Simulation summary

bare W(110), surface W atom (bonded to H and 10 W, and to C of the adsorbate; level with the adsorbate-free surface's top heavy atom; one of 2 alike) beside intact adsorbed C2H4, coverage 0.88 per nm²
functional: PBEsol ΔSCF on r2SCAN+rVV10 geometries
remark: its lab check passed, but had no case like this
binding energy of the W 4f7/2 photoemission line (zero at the Fermi level, calibrated using one measured line): 31.22 eV
W 4f7/2 core-level shift with respect to the substrate line: -0.17 eV

Si–O bond cleavage in Si(OH)$_{3}$-OH by F⁻ in aqueous solution, no further explicit waters, etchant at 1 mol/L, associative path
functional: ωB97M-V/C-PCM//B3LYP-D4
remark: this method missed its lab check; with so few waters the barrier may be far off
Δ‡G at 25 °C (greatest increase from the reactants or any preceding local minimum): 60.2 kJ/mol
log10 of the per-bond transition state theory rate in s⁻¹ at 25 °C in 1 M etchant: 2.3